[r2SCAN] Hf2AuC [Cmcm]: formation energy = -0.84 eV per atom
[r²SCAN+rVV10] C12H22F3OP [Cc, No. 9]: formation energy = -0.37 eV per atom
[r²SCAN+rVV10] Ba3ScUS6 [R-3c, No. 167]: formation energy = -2.34 eV per atom
[r2SCAN] NaTl3Tc2O8 [C2/m, No. 12]: formation energy = -1.39 eV per atom
[r²SCAN+rVV10] Ba7AgSb2O2 [I4/mmm, No. 139]: formation energy = -1.53 eV per atom
[r2SCAN] MgZn12 [I4/mmm, No. 139]: formation energy = -0.01 eV per atom
[r2SCAN] CaPtF6 [C2/m, No. 12]: formation energy = -2.58 eV per atom
[r²SCAN+rVV10] C8H8ClNO [Cc, No. 9]: formation energy = -0.19 eV per atom
[r2SCAN] Cu5Si2Se7 [C2, No. 5]: formation energy = -0.36 eV per atom
[r²SCAN+rVV10] C9H8OS [P212121, No. 19]: formation energy = 0.04 eV per atom
[r²SCAN+rVV10] C5H3BrO2 [Pna21]: formation energy = -0.25 eV per atom
[r2SCAN] W3As4 [C2/m, No. 12]: formation energy = -0.02 eV per atom
[r2SCAN] ZrCo4Ga3 [R-3m, No. 166]: formation energy = -0.27 eV per atom
[r²SCAN+rVV10] Sr2ZnBiSb [Cmc21, No. 36]: formation energy = -0.92 eV per atom
[r2SCAN] Sc5InGe2 [I4/mcm, No. 140]: formation energy = -0.74 eV per atom
[r²SCAN+U] BaCrF6 [C2/m, No. 12]: formation energy = -3.35 eV per atom